Simulation summary

Task: estimate the SevenNet-0 (machine-learned potential) result for AgCu₂Pd₃ (space group #164).
Answer: average volume per atom 15 Å³/atom